DFT (LDA) run on trigonal ordered W₀.₅Mo₀.₅S₀.₂₅Se₁.₇₅ [P3m1, #156], (0001) biaxial strain, ε = -1.5% finished: computed bandgap = 0.63 eV